Calculated properties

Q: What does vdW-DF-C09 give for neutral Cu on the Zn site (Cu_Zn) (4-fold site) in Ca2Cu4Zn3Al (P-4m2) (30 atoms per supercell, pure elements as reference) (remark: doubtful: it includes the strain energy of another functional's geometry)?
A: The formation energy is 0.51 eV.

Task: estimate the LDA result for a neutral vacant Ga site (Va_Ga) (site 3 of 6) in Ga4AsSb3 (Cm) (32 atoms per supercell, pure elements as reference) (remark: doubtful: it includes the strain energy of another functional's geometry).
Answer: formation energy 2.26 eV

Task: estimate the PBEsol result for a neutral vacant F site (Va_F) (next to 1 V) in Na2NiVF7 (Imma) (44 atoms per supercell, pure elements as reference) (remark: not the ground state).
Answer: formation energy 5.06 eV

Q: What does MACE-MPA-0 (machine-learned potential) give for a neutral vacant Fe site (Va_Fe) (site 1 of 3) in Fe7Ni (I4/mmm) (Fe-rich case, periodic cell with 32 atoms)?
A: The formation energy is 1.79 eV.

Task: estimate the r²SCAN+D3(BJ)-ATM result for a neutral Hf vacancy (14-fold site) in Hf4O (R-3) (30-atom cell, O-rich) (remark: doubtful: it includes the strain energy of another functional's geometry).
Answer: formation energy 1.51 eV

Q: What does r²SCAN+SOC give for neutral Al on the Y site (Al_Y) in YScPt4Al2 (P-6m2) (32 atoms per supercell, pure elements as reference) (remark: doubtful: it includes the strain energy of another functional's geometry)?
A: The formation energy is 1.87 eV.

Task: estimate the PET-MAD-S 1.6 (machine-learned potential) result for neutral Al on the In site (Al_In) in BeInAlSe4 (I-4) (56 atoms per supercell, pure elements as reference).
Answer: formation energy -0.71 eV

Q: What does PBEsol give for a neutral vacant Y site (Va_Y) (3-fold site) in Y10Ga3As3 (P-62m) (32 atoms per supercell, pure elements as reference)?
A: The formation energy is 2.56 eV.